PET-OMat-S (machine-learned potential) gives Sc5Al2N7 [R-3m] an E_form of -1.71 eV/atom.
GGA-PBE predicts that VTiO₄ [Imm2] has an E_form of -2.68 eV/atom.
r²SCAN predicts that Sn₅CdO₆ [Cmm2] (remark: doubtful: it includes the strain energy of another functional's geometry) has an E_form of -1.29 eV/atom.
r2SCAN+rVV10 gives CdPbSe₂ [Cm] an E_form of -0.52 eV/atom.
DFT-LDA predicts that SnTiTe₄ [P3m1] (remark: doubtful: it includes the strain energy of another functional's geometry) has an E_form of -0.32 eV/atom.
DFT-LDA gives InNi₂Sb [Pmma] an E_form of -0.15 eV/atom.
GGA-PBE gives Ni₂CoCa₂Ge₂ [Pmma] an E_form of -0.44 eV/atom.
LAK predicts that TiHfSi₂ [Cmmm] (remark: doubtful: it includes the strain energy of another functional's geometry) has an E_form of -0.35 eV/atom.
PET-OMAD-S (machine-learned potential) gives PbMoS₄ [Cmmm] an E_form of -0.18 eV/atom.
PBE+SOC predicts that BiCuAg₂ [Pmm2] (remark: doubtful: it includes the strain energy of another functional's geometry) has an E_form of 0.17 eV/atom.
GGA-PBE gives LiKS₂ [P3m1] (remark: doubtful: it includes the strain energy of another functional's geometry) an E_form of -0.80 eV/atom.
r2SCAN+D3(BJ)-ATM predicts that SrHgPBr [Pmm2] has an E_form of -1.08 eV/atom.